Computed values

formula & symmetry & case & functional & result \\
\hline
CrCuAl & P4/nmm & Cd substituting for Al, 1 in 8 & WC & N(E) within ~0.4 eV of EF 0.476 states/eV per atom \\
ordered Cs0.25Rb0.75BrF & Amm2, #38 & - & hybrid DFT (HSE06) & theoretical bandgap 3.73 eV \\